DFT results

MoSnTe₈Zr₂ in No. 10 by vdW-DF (remark: not the ground state; doubtful: it includes the strain energy of another functional's geometry) => mixing enthalpy with respect to P21/m ZrMoTe₄ and P21/m ZrSnTe₄ 19.44 meV atom⁻¹